Calculated properties

In2Ni2Y (P4/nmm) was studied in r²SCAN, where its resistivity–mean free path product along the worst axis equals 20.9 ×10⁻¹⁶ Ω m².
Li2Ni5O10 (C2/m) was studied in r2SCAN+U, where its magnetic polarization J equals 0.14 T.
Within r2SCAN+rVV10, Tl3KCs2Cl6 (C2/m) is found to have a Vzz(Cs) of 3.38 ×10²¹ V/m², a Cs quadrupolar asymmetry parameter ηQ of 0.93, a Cs quadrupolar coupling constant CQ (absolute value) of 0.281 MHz, a frequency of the uppermost Cs NQR line of 0.055 MHz, a Vzz(K) of -1.60 ×10²¹ V/m² and a K quadrupolar asymmetry parameter ηQ of 0.79.
VInF6 (R-3) was studied in r2SCAN+U, where its Weiss temperature equals 0.48 K.
Pb2GeSbS5 (Cmc2_1) was studied in r2SCAN+rVV10, where its partial DOS of S 3p states at EF per eV and S atom equals 0.050.
LaRhPdGe2 (P4/nmm) was studied in r²SCAN, where its Re(ε) at 633 nm equals -4.6 and its imaginary permittivity ε″ at 633 nm equals 8.7.
Within r²SCAN, GaIn2Mg4 (Cmcm) is found to have a Vzz(In) of 2.12 ×10²¹ V/m², an In quadrupolar asymmetry parameter ηQ of 0.77, an In quadrupolar coupling constant CQ (absolute value) of 39.5 MHz, a frequency of the uppermost In NQR line of 6.26 MHz, a Vzz(Ga) of 8.55 ×10²¹ V/m² and a Ga quadrupolar asymmetry parameter ηQ of 0.90.
Pd15GaBi4 (P4/mmm) was studied in r²SCAN, where its Re(ε) at 633 nm equals -7.8 and its imaginary permittivity ε″ at 633 nm equals 39.
LaCePd6 (P4/mmm) was studied in r²SCAN, where its Vzz(La) equals -0.52 ×10²¹ V/m², its La quadrupolar asymmetry parameter ηQ equals 0.00, its La quadrupolar coupling constant CQ (absolute value) equals 2.57 MHz and its frequency of the uppermost La NQR line equals 0.551 MHz.
Within r²SCAN, BiY2Li3Se6 (C2/m) is found to have an electron effective mass along a direction 5° from [101] of 0.56 m0, a me* along b of 0.67 m0 and an electron effective mass along a direction 3° from [10−1] of 0.80 m0.
LaGeSi (I-4m2) was studied in r²SCAN, where its germanium 4p occupation number per atom equals 2.7, its DOS-weighted average of E − EF over occupied Ge 4p states equals -3.43 eV, its silicon 3p occupation number per atom equals 2.7 and its DOS-weighted average of E − EF over occupied Si 3p states equals -3.60 eV.
MoTe4Br (P-1) was studied in r2SCAN+rVV10, where its molybdenum 4d occupation number per atom equals 5.4, its occupied Mo 4d band center relative to the valence band maximum equals -2.34 eV, its tellurium 5s occupation number per atom equals 1.9, its occupied Te 5s band center relative to the valence band maximum equals -11.11 eV, its tellurium 5p occupation number per atom equals 3.9 and its occupied Te 5p band center relative to the valence band maximum equals -2.98 eV.